First-principles data

LAK on r2SCAN geometries run on low-density non-crystalline InGaZnO₄ (mass density 4.75 g/cm³), Ga atom (with a share of the trapped electrons; neighbours O at 1.86, 1.87 and 2.00 Å; nearest metal In at 2.77 Å; 1.63 Å from the defect) at an O vacancy (charge 0; the missing O was bonded to 1 In and 1 Ga; nearest metals In at 1.6 Å, Ga at 1.6 Å, In at 3.2 Å, Zn at 3.6 Å and Ga at 3.8 Å) (remark: such values missed their lab check; a learned potential made the glass; the sign means little, as η is near 1) finished: quadrupole coupling C_Q of ⁷¹Ga = -18.3 MHz, field-gradient asymmetry η = 1
rev-vdW-DF2//r2SCAN+rVV10 run on initially unpassivated, dimerized silicon (100) in the buckled p(2×2) structure, after adsorbing 3.4 hydrogen atoms per nm², 1.18 nm² cell (remark: r2SCAN+rVV10 missed its lab check on level shifts) finished: shift of the vacuum level from the unmodified surface (against the potential deep in the slab) = -0.16 eV
ωB97X-D3(BJ) run on gaseous EtSH⁻, doublet, in loosely held pieces, anion of: ethanethiol (remark: the ion is at best metastable) finished: shortest C-H distance = 1.084 Å, C-C distance = 1.487 Å, shortest S-H distance = 1.343 Å
DFT-r2SCAN run on Re (space group P6₃/mmc, #194), vacancy-mediated Ni diffusion, on Re's site, paired with a vacancy of Re finished: Bader charge of Ni (at the transition state) = -0.05 e, magnetic moment of Ni (at the transition state) = 0.0 μB, relaxation volume (at the transition state) = -5.6 Å³, shortest Ni-Re distance (at the transition state) = 2.38 Å